Calculated properties

DD-PBE0 on HSE06 geometries gives Al on In's site next to Mo on In's site in bixbyite In2O3 (Ia-3) (charge +1, spin 1, on the In site with 6 O at a mean 2.18 Å and the In site with 6 O at a mean 2.19 Å, about C1 symmetry, nucleus: In with 6 O at 2.16 to 2.28 Å, 3.38 Å from the atom with the most spin) (remark: the isotropic part lacks core polarization) a ¹¹⁵In isotropic hyperfine constant of 118 MHz and an axial component of the ¹¹⁵In hyperfine tensor, (A∥ − a_iso)/2 of 1.78 MHz. harmonic transition-state theory on optB88-vdW//rev-vdW-DF2 gives AlH(CH₃)* → AlH* + CH₃* on Al-terminated NiAl(100) (remark: the same calculation in rev-vdW-DF2 missed its lab check on barriers) a log10 of the forward rate coefficient in s⁻¹ at 200 °C of 4.9, a log10 of the forward rate coefficient in s⁻¹ at 300 °C of 6.1, a log10 of the forward rate coefficient in s⁻¹ at 400 °C of 7.0 and a base-10 logarithm of the per-site reverse rate constant in s⁻¹ at 300 °C and unit coverages of 3.7. RPBE on r2SCAN+rVV10 geometries gives a ferroelectric o-phase (Pca21) Hf₀.₅Zr₀.₅O₂ (001) layer between two grounded Mo (110) contacts (8 cation planes, ordered alloy, strained bcc molybdenum electrodes, atomically sharp interfaces, single domain, cubic-fluorite-referenced polarization pointing from the bottom to the top electrode, one additional O atom between cation planes 2 and 3 from the bottom, areal density one per 79 Å², net charge zero) (remark: not checked against measurements) an uncorrected E_form of the added O (reference O₂, 0 K) of 1.74 eV. HSE06 (partly with r2SCAN force constants) + T-matrix and Boltzmann transport gives an yttrium substitutional on silicon (Y_Si) in 3C-silicon carbide (No. 216) (charge state +1, 2 unpaired electrons, free-carrier scattering neglected, defect concentration 1 × 10²⁰ cm⁻³) (remark: the same calculation in r2SCAN missed its lab check on dopants that give free carriers; the defect's scattering is probably a little low; leaves out scattering by the defect's spin or reorientation; may not be converged in the phonon mesh; from a small supercell, whose images affect the defect strongly) a κph at T = 200 K of 209 W/mK, a κph at T = 400 K of 145 W/mK and a κph at T = 600 K of 112 W/mK.